Crystal  System  Theory  Remark  Result
AlMe3 adsorbed on amorphous Al2O3 with 7.2 F per nm²  adsorbed as the whole molecule, 0.90 per square nanometre  ωB97M-V//r²SCAN+rVV10  not checked against measurements; partly dissociated, with a bond stretched by over 18%; one small patch, and a learned potential made the glass; the surface is metastable, as it has a lower form; at best metastable, as a reacted form is lower in r2SCAN+rVV10; a bond of the surface opens  Ead with ½ E(Al2Me6) as the gas-phase reference -0.95 eV
AlMe2Cl on clean Ni(100)  adsorbed as the whole molecule, 1.04 per square nanometre  rev-vdW-DF2  the same calculation in r2SCAN+rVV10 missed its lab check; at best metastable, as a reacted form is lower in r2SCAN+rVV10  adsorption energy relative to half a free dimethylaluminum chloride molecule, [AlMe2Cl]2 -1.15 eV
single Xe atom on free-standing nanoporous graphene (one hexagon of six C atoms removed, 6 pore-edge atoms substituted by O)  -  RPBE-D3(0) on r²SCAN+rVV10 geometries  r2SCAN+rVV10 missed its lab check on the few such cases measured  adsorption energy E_ads in the physisorbed state (negative when bound) -0.148 eV
AlMe2Cl adsorbed on 4H-SiC(000-1), with one H on each top C atom  coverage 1.02 per nm², intact  RPBE-D3//r²SCAN+rVV10  not checked against measurements  adsorption energy relative to half a free dimethylaluminum chloride molecule, [AlMe2Cl]2 0.07 eV
one H2O molecule on free-standing graphene with a divacancy  -  r²SCAN+rVV10  r2SCAN+rVV10 missed its lab check on the few such cases measured; the molecule can also react with the sheet  adsorption energy E_ads in the physisorbed state (negative when bound) -0.181 eV
C/Pd(100)  1.6 × 10¹⁴ C atoms/cm², lowest-energy position  BEEF-vdW on rescaled rev-vdW-DF2 geometries  the same calculation in rev-vdW-DF2 missed its lab check on pure metals  formation energy of adsorbed carbon from CH₄(g) with 2 H₂(g) as byproduct (negative means exothermic) 1.11 eV
one H2 molecule on free-standing monolayer 1H-WS2 with two S vacancies, one in each face and as close as they can be  -  HSE06-D3(BJ) on r²SCAN+rVV10 geometries  r2SCAN+rVV10 missed its lab check on the few such cases measured; the molecule can also react with the sheet  adsorption energy E_ads in the physisorbed state (negative when bound) -0.102 eV
GaN(101̄0) surface without adsorbates  reaction GaCH3(g) → GaCH3* (adsorption of a growth species), lateral cell area of 1.32 nm²  r²SCAN+rVV10  not checked against measurements  adsorption energy E_ads (negative if bound) -2.62 eV
AlMe2Cl adsorbed on Si(111) with one H on each top Si atom  adsorbed as the whole molecule, 0.87 per square nanometre  r²SCAN+rVV10  not checked against measurements  adsorption energy relative to half a free dimethylaluminum chloride molecule, [AlMe2Cl]2 0.28 eV
AlCl₃ + bare rutile GeO₂(110) system  adsorbed as the whole molecule, 0.93 per square nanometre  HSE06-D3//r²SCAN+rVV10  not checked against measurements; depends on the slab's thickness  adsorption energy relative to ½ Al₂Cl₆ -2.11 eV
AlN(101̄0) surface without adsorbates  reaction AlCH3(g) → AlCH3* (adsorption of a growth species), lateral cell area of 1.23 nm²  r²SCAN+rVV10  not checked against measurements  adsorption energy E_ads (negative if bound) -3.13 eV
AlCl3 adsorbed on bare β-Mo2N(001)  coverage 0.69 per nm², intact  r²SCAN+rVV10  this method missed its lab check; the surface is metastable, as it has a lower form  adsorption energy relative to ½ Al₂Cl₆ -2.60 eV
BH3 adsorbed on bare anatase TiO2(101)  coverage 0.86 per nm², intact  HSE06-D3//r²SCAN+rVV10  not checked against measurements  adsorption energy relative to ½ B₂H₆ -0.57 eV
one He atom on free-standing monolayer h-BN with a four-atom hole (one N and its three neighbours) whose 6 rim atoms are replaced by O  -  RPBE-D3(0) on r²SCAN+rVV10 geometries  r2SCAN+rVV10 missed its lab check on the few such cases measured  adsorption energy E_ads in the physisorbed state (negative when bound) -0.033 eV
atomic C on the stepped Mo(321) surface  1.8 × 10¹⁴ C atoms/cm², lowest-energy position  RPBE on rescaled rev-vdW-DF2 geometries  the same calculation in rev-vdW-DF2 missed its lab check on pure metals  formation energy of adsorbed carbon from CH₄(g) with 2 H₂(g) as byproduct (negative means exothermic) 1.34 eV
bare GaP(110) with adsorbed AlMe2Cl  adsorbed as the whole molecule, 0.80 per square nanometre  RPBE-D3//r²SCAN+rVV10  the same calculation in r2SCAN+rVV10 missed its lab check  adsorption energy relative to half a free dimethylaluminum chloride molecule, [AlMe2Cl]2 -0.91 eV
atomic Cl on the Al/Ir-terminated IrAl(110) surface  2.0 Cl atoms/nm², most stable site  r²SCAN+rVV10 on rescaled rev-vdW-DF2 geometries  the same calculation in rev-vdW-DF2 missed its lab check on pure metals  adsorption energy (Cl taken from gaseous HCl minus ½ H2, negative if exothermic) -0.99 eV
clean InP(110)  reaction GaCH3(g) → GaCH3* (adsorption of a growth species), 1.47 nm² cell  rev-vdW-DF2//r²SCAN+rVV10  not checked against measurements  adsorption energy E_ads (negative if bound) -1.63 eV
BH3 adsorbed on bare Ge(100), with buckled dimers (p(2×2))  coverage 0.78 per nm², intact  HSE06-D3//r²SCAN+rVV10  the same calculation in r2SCAN+rVV10 missed its lab check  adsorption energy relative to ½ B₂H₆ -0.37 eV
atomic N on the stepped Ir(211) surface  1.4 × 10¹⁴ N atoms/cm², lowest-energy position  rev-vdW-DF2  this method missed its lab check on pure metals  adsorption energy for NH₃(g) + * → N* + 3/2 H₂(g) (negative if exothermic) 0.21 eV
AlCl₃ on the hydroxylated (1̄11) facet of monoclinic-phase HfO₂ bearing both terminal (2.3 nm⁻²) and bridging (2.3 nm⁻²) OH  adsorbed as the whole molecule, 0.76 per square nanometre  rev-vdW-DF2//r²SCAN+rVV10  not checked against measurements  adsorption energy relative to ½ Al₂Cl₆ -2.32 eV
adsorbed TMA on the clean GaSb (110) facet  adsorbed as the whole molecule, 0.63 per square nanometre  RPBE-D3//r²SCAN+rVV10  the same calculation in r2SCAN+rVV10 missed its lab check  Ead with ½ E(Al2Me6) as the gas-phase reference -0.33 eV
AlCl3 adsorbed on hydroxylated β-Ga2O3(010), with 5.8 terminal OH and 5.8 bridging OH per nm²  coverage 0.73 per nm², intact  ωB97M-V//r²SCAN+rVV10  not checked against measurements; at best metastable, as a reacted form is lower in r2SCAN+rVV10  adsorption energy relative to ½ Al₂Cl₆ -1.92 eV
AlMe2Cl on clean Au(111)  adsorbed as the whole molecule, 0.86 per square nanometre  vdW-DF2  the same calculation in r2SCAN+rVV10 missed its lab check; the real surface's reconstruction is left out  adsorption energy relative to half a free dimethylaluminum chloride molecule, [AlMe2Cl]2 -0.06 eV